{"formula": "α-cristobalite SiO2(101) with 4.9 single silanols per nm²", "case": "etch step (*CH2)2(*O)SiF + HF(g) + H2O(g) → (*CH2)2SiF2 + *OH + H2O(g) (HF breaking the Si-O back bond, with H2O as the proton's relay; CH2 in place of two of the site's O neighbours), 1.63 nm² cell", "xc": "r²SCAN+rVV10", "remark": "the saddle covers only a later part of the step; charges from the smooth valence density", "Bader charge of the reacting Si atom at the transition state [e]": 3.06, "Bader charge of the reacting F atom at the transition state [e]": -0.86}